DFT results

Experiment gives unstrained LuVO4 (I41/amd) a band gap of 3.8 eV (single crystal).
Task: estimate the DD-RSH-CAM+SOC result for scheelite-type lutetium vanadate (+4.5% [100]/[001] shear strain).
Answer: computed E_g^dir 5.518 eV

Task: estimate the LDA result for monoclinic InAl2GaPAs3 in Pm.
Answer: computed band gap 1.10 eV

Q: What does MACE-MPA-0 (machine-learned potential) give for orthorhombic CuIrMo2 in Fmmm?
A: The highest phonon frequency at q = 0 for the cell used in the calculation is 232.1 cm⁻¹.

Task: estimate the DSH result for Al2Te2ClI in P1.
Answer: computed band gap 3.17 eV

Q: What does r²SCAN+D3(BJ)-ATM give for TeSeO6 in R-3 (+2.4% uniaxial strain along [0001]) (remark: without LO-TO splitting)?
A: The top zone-centre optical mode is 781 cm⁻¹.

Q: What does PBEsol give for Al7P4SbAs2 in P1?
A: The formation energy is -0.45 eV/atom.

Task: estimate the PBEsol result for orthorhombic PtIr3Mo4 in Fmm2.
Answer: incompressibility 332 GPa

Task: estimate the r2SCAN result for orthorhombic InPdTi in Cmcm.
Answer: average volume per atom 17.3 Å3/atom

Experimentally, In2Au (Fm-3m) has a formation enthalpy of -18 kcal/mol (298.15 K).
Q: What does MS2 give for fluorite-type In2Au?
A: The formation energy is -0.29 eV/atom.

Task: estimate the HSE06 result for tetragonal BiBaO2I in I4mm.
Answer: computed band gap 2.88 eV

Task: estimate the HSE06 result for orthorhombic Cu5Co in Cmmm.
Answer: lowest Γ-point phonon frequency excluding acoustic modes (imaginary reported as negative) 149.7 cm⁻¹

Q: What does rMS-RPBEl give for CoPdB2 in Amm2?
A: The formation energy is -0.11 eV/atom.

Q: What does LAK give for orthorhombic gallium(III) hydride in Immm (remark: doubtful: it includes the strain energy of another functional's geometry)?
A: The formation energy is 0.25 eV/atom.

Task: estimate the HISS result for tetragonal ZnAu2Pd2 in I4/mmm.
Answer: computed band gap 0.00 eV

Task: estimate the MACE-MPA-0 (machine-learned potential) result for trigonal In2Ga4PSb5 in P3m1 (under biaxial strain of -1.2% in the (11-20) plane) (remark: without LO-TO splitting).
Answer: top zone-centre optical mode 334 cm⁻¹

Q: What does PBEsol give for orthorhombic Al7Ir in Cmmm?
A: The lowest Γ-point phonon frequency excluding acoustic modes (imaginary reported as negative) is 94.51 cm⁻¹, the λ is 0.502 and the electron mean free path (EMFP) at room temperature is 8.045 nm.

Task: estimate the WC result for orthorhombic Al5N2Sb3 in Imm2.
Answer: formation energy -0.41 eV/atom

Q: What does HSE12+SOC give for trigonal Zn5HgS4Se2 in P3m1?
A: The computed band gap is 2.20 eV.

Q: What does PET-MAD-S 1.6 (machine-learned potential) give for rhombohedral HgCd4S4Se in R3m?
A: The elastic constant C44 is 12.66 GPa, the isotropic Poisson ratio (VRH) is 0.385, the longitudinal wave velocity of the polycrystalline aggregate is 3.745 km s⁻¹, the S-wave velocity of the polycrystalline material is 1.618 km s⁻¹ and the elastic Debye temperature θ_D is 183.2 K.

Task: estimate the SCAN result for hexagonal AlPd2Ba in P6_3/mmc.
Answer: formation energy -0.82 eV/atom

Task: estimate the r2SCAN result for orthorhombic AlInPSb in Pmm2 (at 2 gigapascals) (remark: without LO-TO splitting).
Answer: top zone-centre optical mode 386 cm⁻¹

Task: estimate the r²SCAN+rVV10 result for rhombohedral double perovskite TaBiBa2O6.
Answer: formation energy -2.84 eV/atom

Task: estimate the PBEsol result for tetragonal Zn2La3Ge in P4/mmm (remark: without LO-TO splitting).
Answer: top zone-centre optical mode 151 cm⁻¹

Task: estimate the EAM (force field) result for tetragonal Ni2AuW in I-4m2.
Answer: lowest Γ-point phonon frequency excluding acoustic modes (imaginary reported as negative) 98.06 cm⁻¹